solid Zr(C13H21)(Me)3 (C13H21 has SMILES CC(C)(C)c1cc[c-](C(C)(C)C)c1), hypothetical molecular crystal, P21/c, primitive cell containing 4 f.u., structure prototype: the Hf analog by rev-vdW-DF2 -> mean bond length ⟨d(Zr–C)⟩ 2.427 Å, shortest intermolecular C···H distance 2.56 Å, shortest H···H contact between neighboring molecules 2.12 Å, shortest C···C contact between neighboring molecules 3.60 Å
indium gallium zinc oxide (P2/m), fluorine at an interstitial site, Ga and Zn ordered in rows, charge +2, spin 3/2, about Cs symmetry, nucleus: O with 2 Ga at 1.84 to 2.09 Å and 1 Zn at 2.24 Å, 5.75 Å from the atom with the most spin, mean of 2 alike by hybrid DFT (HSE06) -> isotropic ¹⁷O HFCC -16.4 MHz, anisotropic part b of the ¹⁷O hyperfine interaction (A∥ = a_iso + 2b) -30.9 MHz, ¹⁷O quadrupole coupling constant -8.78 MHz, EFG asymmetry (Vxx − Vyy)/Vzz 0.32, N↑ − N↓ in the atom's Voronoi cell 0.585 electrons, atomic s spin population ρs (PAW sphere) 0.011 electrons
Mo(111)/Pca2_1-ZrO2(111)/Mo(111) junction in short circuit, film thickness 6 cation planes, BCC Mo electrodes strained to the film, sharp interfaces, single domain, cubic fluorite reference for P by r2SCAN+rVV10 (remark: the same calculation in HSE06 missed its lab check; the electrode is strained by up to 6.8%) -> n-type Schottky barrier with polarisation pointing away from the interface 0.75 eV, n-type Schottky barrier with polarisation pointing towards the interface 1.11 eV, φBp at the interface where P points from the electrode into the film 3.65 eV, hole injection barrier at the electrode to which the polarization points 3.30 eV
NaPt3O4 (Pm-3n), r2SCAN lattice parameters and atomic positions by r2SCAN + SOC -> average carrier speed at the Fermi level 7.64 ×10⁵ m/s
amorphous In-Ga-Zn oxide (In:Ga:Zn = 1:2:1), O atom (of a hydroxyl; neighbours Ga at 1.92 Å (which has 4 O), Ga at 1.99 Å (5 O); H at 0.981 Å; 0.98 Å from the defect) at interstitial H (charge +1; as a hydroxyl; nearest metals Ga at 2.4 Å, Ga at 2.4 Å, Ga at 2.7 Å, Ga at 2.8 Å and Ga at 3.2 Å) by HSE06 ΔSCF on r2SCAN geometries (remark: a learned potential made the glass; includes a lasting rearrangement of the glass; without the cell's charged background, about 0.2 eV higher per unit of positive charge) -> O 1s core-level binding energy shift relative to the O average in the defect-free film 1.35 eV
elementary step NH2NH* + * → NH2N* + H* on Rh(211) by harmonic transition-state theory on RPBE//rev-vdW-DF2 -> decadic logarithm of the forward rate coefficient in s⁻¹ at 200 °C 5.6, decadic logarithm of the forward rate coefficient in s⁻¹ at 300 °C 7.3, decadic logarithm of the forward rate coefficient in s⁻¹ at 400 °C 8.5, log₁₀(k_−1/s⁻¹), reverse step, per site with θ = 1 for each reacting adsorbate, T = 300 °C 3.6
amorphous SiO2 with 4.1 OH per nm², gain peak (mostly the umbrella of CH3 bonded to Si) in the infrared difference spectrum (after less before, reacting groups only, field normal to the surface, 20 cm-1 line width) of the step O-H* + SiMe3(OEt) → O-SiMe3* + EtOH, 1.5 nm² cell by r2SCAN+rVV10 (remark: such values missed their lab check in r2SCAN+rVV10; one small patch, and a learned potential made the glass; the product may have lower forms) -> harmonic wavenumber 1274 cm⁻¹
an N vacancy with added O near the interface of Al2O3 on GaN(0001), 1.5 Å into the GaN from interface 1, the Ga face, (0001), of GaN against Al2O3 by TASK (remark: one site in one model; a metastable level in HSE06; the same calculation in HSE06 missed its lab check) -> (0/-1) charge transition level above the VBM of GaN 2.39 eV